| formula | case | method | remark | result |
|---|---|---|---|---|
| amorphous-phase Y₂O₃ | one He atom, at one cell's bottleneck, in a ring of 3 Y and 3 O atoms, centred 1.68 Å from the nearest atom of the undisturbed glass, closest contact He to O 2.08 Å | transition-state theory on r²SCAN+rVV10 | not checked against measurements; a learned potential made the glass; bonds of the glass change; uncertain by an order of magnitude or more; a real film may be far more permeable | common logarithm of that cell's permeation coefficient in mol/(m s Pa) for a dilute gas at 25 °C -38.6; common logarithm of that cell's permeation coefficient in mol/(m s Pa) for a dilute gas at 200 °C -29.4; common logarithm of that cell's permeation coefficient in mol/(m s Pa) for a dilute gas at 400 °C -24.7 |
| amorphous-phase GeO₂ | one Ar atom | transition-state theory on r²SCAN on r²SCAN+rVV10 geometries | not checked against measurements; a learned potential made the glass; uncertain by an order of magnitude or more; a real film may be far more permeable | log10 of the permeability coefficient in mol/(m·s·Pa) at infinite dilution and 25 °C, median over 5 simulation cells -34.4; log10 of the permeability coefficient in mol/(m·s·Pa) at infinite dilution and 200 °C, median over 5 simulation cells -26.9; log10 of the permeability coefficient in mol/(m·s·Pa) at infinite dilution and 400 °C, median over 5 simulation cells -23.1 |